{"compound": "YAgSn3", "space_group": "Pbcm", "method": "r²SCAN", "ρ × λ (worst axis) [×10⁻¹⁶ Ω m²]": 29.0}